We ran r2SCAN+rVV10//rev-vdW-DF2 on the surface reaction H2O_ads → OH_ads + H_ads on Ru(10-15) with 8.9 × 10¹⁴ cm⁻² of preadsorbed O (lateral cell area: 1.35 nm²) (remark: not checked against measurements; the layer rearranges into a higher form than its reference, and a lower one may exist; the search may have missed a lower arrangement of the layer) and found that its reaction energy (each species adsorbed separately) is 0.40 eV.
We ran RPBE//rev-vdW-DF2 on the H-transfer step from adsorbed CCHCHCHO to the Mo(321) surface, CCHCHCHO* → CCHCCHO* + H* (remark: not checked against measurements) and found that its reaction energy (each species adsorbed separately) is -0.75 eV.